YURh4B4C2 [Cmmm]
functional: DFT-PBEsol
enthalpy of mixing ΔH_mix from the I4/mmm end members URh2B2C and YRh2B2C: -1.045 meV atom⁻¹
VRH Poisson's ratio: 0.381
speed of sound (longitudinal, polycrystalline): 5.761 km/s
v_t (polycrystal): 2.522 km/s
θ_D from elastic constants: 371.0 K